We ran r2SCAN on monoclinic SnIrBr5 (tin iridium bromide) [#4] and found that its bulk elastic modulus is 7 GPa.
When tetragonal Ba2YCu3O6 is calculated with r2SCAN, the bulk elastic modulus is 106 GPa. When it is measured, the bulk modulus is 125 GPa (tetragonal, high-pressure X-ray diffraction).
We ran r2SCAN on V4SiC3 [P63/mmc] and found that its bulk elastic modulus is 253 GPa.
When triclinic Cr4O5F2 [#2] is calculated with r2SCAN+U+rVV10, the bulk elastic modulus is 181 GPa.